First-principles data

Formula & Symmetry & Method & Remark & Result \\
\hline
NaAgPtF6 & P312 & rev-vdW-DF2 & doubtful & hole effective mass (harmonic mean over directions) 6.460 mₑ \\
Sc2TiZn & P4/mmm & RPA@r2SCAN & - & formation energy from the elements -0.14 eV/atom \\